DFT results

crystal, space group, system, functional, result
ordered Ge0.5Si0.5O2, C222_1, -, MACE-MPA-0 (machine-learned potential), largest normal-mode wavenumber at the simulation cell's Brillouin-zone center 1064 cm^-1
Cs4Li2InGaCl12, I4/mmm, -, PET-OMat-S (machine-learned potential), largest normal-mode wavenumber at the simulation cell's Brillouin-zone center 365.4 cm^-1
Cs2AgInBr3Cl3, Fmm2, -, PBEsol, largest normal-mode wavenumber at the simulation cell's Brillouin-zone center 238.8 cm^-1
ZrSn2SiO8, Cm, -, SevenNet-l3i5 (machine-learned potential), largest normal-mode wavenumber at the simulation cell's Brillouin-zone center 1009 cm^-1
SnGe3Si8, P1, -, GFN1-xTB (tight binding), largest normal-mode wavenumber at the simulation cell's Brillouin-zone center 463.9 cm^-1; mixing energy relative to GeSi2 and SnSi2 in the C2/m structure -37.00 meV per atom
Mg2SnZn3S3Se3, P31m, -, PBE, largest normal-mode wavenumber at the simulation cell's Brillouin-zone center 310.6 cm^-1; directionally averaged hole effective mass (harmonic mean) 1.265 m_e
beta-silicon carbide, -, -, LDA, largest normal-mode wavenumber at the simulation cell's Brillouin-zone center 829.6 cm^-1
zirconium tetrachloride (ZrCl4), P2/c, -, PBE+D3(BJ), largest normal-mode wavenumber at the simulation cell's Brillouin-zone center 396.4 cm^-1
PbCaTiRuO6, I-4, -, MACE-MPA-0 (machine-learned potential), largest normal-mode wavenumber at the simulation cell's Brillouin-zone center 717.8 cm^-1
LuAP (LuAlO3), I4/mcm, -, PBE, largest normal-mode wavenumber at the simulation cell's Brillouin-zone center 778.7 cm^-1
Al3BNP3, Amm2, -, PBEsol, largest normal-mode wavenumber at the simulation cell's Brillouin-zone center 723.5 cm^-1
ordered Si0.125Ge0.875, P-43m, -, CHGNet 0.3.0 (machine-learned potential), largest normal-mode wavenumber at the simulation cell's Brillouin-zone center 213.2 cm^-1; ΔE_mix vs. Fd-3m Ge and Fd-3m Si -6.995 meV per atom
YScPt2Bi2, P-4m2, -, PBEsol, largest normal-mode wavenumber at the simulation cell's Brillouin-zone center 212.3 cm^-1; mixing energy relative to YPtBi and ScPtBi in the F-43m structure 8.827 meV per atom
rhombohedral K2Sn2O3, R-3m, -, PBEsol, largest normal-mode wavenumber at the simulation cell's Brillouin-zone center 694.7 cm^-1
rock-salt rubidium fluoride, -, -, AM05, largest normal-mode wavenumber at the simulation cell's Brillouin-zone center 172.6 cm^-1
silicon (Si), Cmcm, -, Tersoff (force field), largest normal-mode wavenumber at the simulation cell's Brillouin-zone center 536.1 cm^-1
InN, F-43m, -, PBE+D3(BJ), largest normal-mode wavenumber at the simulation cell's Brillouin-zone center 557.1 cm^-1
Hf4S4TeSe3, -, sheet, PET-MAD-S 1.6 (machine-learned potential), largest normal-mode wavenumber at the simulation cell's Brillouin-zone center 299.2 cm^-1
rhombohedral scandium fluoride, R-3c, -, PBEsol, largest normal-mode wavenumber at the simulation cell's Brillouin-zone center 634.8 cm^-1
Ce3HfO8, Pm-3m, -, PBE, largest normal-mode wavenumber at the simulation cell's Brillouin-zone center 589.9 cm^-1
LiCuInGaO4, P3m1, -, PBE, largest normal-mode wavenumber at the simulation cell's Brillouin-zone center 850.8 cm^-1
Zn2TeSe, P-4m2, -, PBEsol, largest normal-mode wavenumber at the simulation cell's Brillouin-zone center 197.4 cm^-1; mixing energy relative to ZnTe and ZnSe in the F-43m structure 22.93 meV per atom
Rb2HfI2Cl4, I4/mmm, -, SevenNet-0 (machine-learned potential), largest normal-mode wavenumber at the simulation cell's Brillouin-zone center 296.8 cm^-1
Mg2CdCl6, P-31m, -, r²SCAN+rVV10, largest normal-mode wavenumber at the simulation cell's Brillouin-zone center 317.5 cm^-1
Hg4Zn2Se2STe3, Pm, -, PET-OMAD-S (machine-learned potential), largest normal-mode wavenumber at the simulation cell's Brillouin-zone center 278.0 cm^-1; mixing energy relative to Hg4Zn2Se3Te3 and Hg4Zn2S3Te3 in the Pm structure 0.135 meV per atom
ordered Hf0.5Zr0.5O2, I4_1/a, -, PBE, largest normal-mode wavenumber at the simulation cell's Brillouin-zone center 692.8 cm^-1; mixing energy relative to ZrO2 and HfO2 in the P42/nmc structure 0.660 meV per atom
Sr2ZnN2, I4/mmm, -, PBEsol, largest normal-mode wavenumber at the simulation cell's Brillouin-zone center 662.7 cm^-1
YInGeMoS8, I-4m2, -, SevenNet-0 (machine-learned potential), largest normal-mode wavenumber at the simulation cell's Brillouin-zone center 474.8 cm^-1
ordered ZnTe0.5S0.5, P-4m2, -, PBE, largest normal-mode wavenumber at the simulation cell's Brillouin-zone center 253.8 cm^-1; mixing energy relative to ZnTe and ZnS in the F-43m structure 62.86 meV per atom
zirconium diselenide (ZrSe2), P2_1/c, -, r2SCAN, largest normal-mode wavenumber at the simulation cell's Brillouin-zone center 246.6 cm^-1
zinc-blende SiGe, F-43m, -, PW91, largest normal-mode wavenumber at the simulation cell's Brillouin-zone center 397.6 cm^-1
yttrium fluoride (YF3), Pm-3m, -, PBEsol, largest normal-mode wavenumber at the simulation cell's Brillouin-zone center 589.6 cm^-1